Computed values

formula; case; theory; remark; net spin polarization N↑ − N↓ in charge state +1 [Bohr magnetons]; shortest bond length of the O atom, to Si, charge state +1 [Å]; intrinsic atomic orbital charge, O atom, q = +1 [e]; Hirshfeld spin on the main spin-bearing atom, Si, q = +1 [Bohr magnetons]
O_C defect near the polar-face SiO₂/4H-SiC interface; in 4H-SiC at a depth of 0.5 Å from its Si-face (0001) interface with SiO₂ (no. 1), 4 Si in the site's first shell; DFT-HSE06; "one site in one model; its depth differs with its charge"; 1; 1.818; -0.79; 0.51